Simulation summary

Compound, Space group, Functional, Remark, Result, expt.
Cd2Ta(BO3)3, C2/c, HSE06, -, calculated band gap 4.7 eV, -
K2MgSe2, "Ibam, #72", G0W0 from r²SCAN, -, least direct gap by G0W0 from r2SCAN 4.71 eV; excess of the least direct gap over the band gap by G0W0 from r2SCAN 0.25 eV, -
Zr2CSe MAX phase, "P6_3/mmc, #194", GGA-PBEsol, -, logarithmic mean energy of the phonons that couple 29.0 meV; product of λ and the phonons' mean square energy 183 meV², -
BaPb2BrF5, "P4/nmm, #129", HSE06, -, calculated band gap 4.3 eV, -
Nd2WO6, P212121, HSE06, 4f levels left out, calculated band gap 4.9 eV, -
Mg2NiH4, "I-42m, #121", HSE06, -, calculated least direct gap 2.72 eV, "Mg2NiH4 (low-temperature monoclinic, C2/c): band gap 1.68 eV (powder, resistivity and reflection)"
BaNiAs, "P6_3/mmc, #194", r²SCAN, -, energy of formation -0.8 eV per atom, -
Sr7Ti9P4O16, "I4mm, #107", r²SCAN, -, volume 14 Å³ per atom, -
Ca2Pb, "Pnma, #62", r²SCAN, -, energy of formation -0.7 eV per atom, formation enthalpy -212 kJ/mol (298 K)
CaC2O2N2, "R3c, #161", HSE06, -, volume 11 Å³ per atom, -
ScAl3O6, "C222, #21", r²SCAN, -, density 2.68 g/cm³; cohesive energy 6.41 eV/atom, -
YRuSi, Pnma, r²SCAN, -, energy of formation -0.9 eV per atom, -